Simulation summary

CdPtH6 (cadmium platinum hydride) (space group R-3), on the lattice of PdPtH6 by SevenNet-l3i5 (machine-learned potential) (remark: without LO-TO splitting) => highest optical phonon frequency at Γ 2065 cm⁻¹
MgCdHg2Se4 (magnesium cadmium mercury selenide) (space group Cm) by M06-HF => computed energy gap 5.57 eV
CsPN2 (space group Fd-3m) by PBEsol0 => computed energy gap 4.99 eV
BeMn3Te4 (space group P3m1) by DFT-PBEsol (remark: not the ground state) => net magnetic moment μ 1.83 Bohr magnetons per atom